{"compound": "a-LaAlLuScOx (La:Al:Lu:Sc = 52:21:16:11)", "method": "r2SCAN+rVV10", "remark": "a learned potential made the glass", "mass density ρ_m [g/cm³]": 5.914, "E [GPa]": 86.437, "average cation coordination": 5.858, "average bond distance [Å]": 2.293, "energy of formation from the elements [eV atom⁻¹]": -3.614}
{"compound": "Zr0.5Nb0.29Ta0.21 amorphous alloy", "method": "r²SCAN", "remark": "a learned potential made the glass; some cells are partly ordered", "dens. [g/cm³]": 8.82}